First-principles data

With SevenNet-0 (machine-learned potential), we obtain for V3W [No. 225] a minimum optical phonon frequency ω_min at the Γ point (imaginary modes negative) of 130.3 cm^-1.
Calculations on Pt2Cu3Al5 [No. 123] ((001) biaxial strain, ε = -0.75%) with EAM (force field) (remark: doubtful: it relaxed to a cell whose proportions differ from the given one's by over 8%) yield an average volume per atom of 15 A^3/atom.
Calculations on Co4HfZrSi4 [Cmmm] with DFT-PBEsol yield a mean density of states in a window of roughly ±0.2 eV centred on E_F of 0.523 states/eV per atom.
Calculations on ordered Mg0.5Zn0.5O [No. 123] (uniaxial strain ε = -4.5% along [100]) with DFT-PBEsol yield an ε(0) of 16.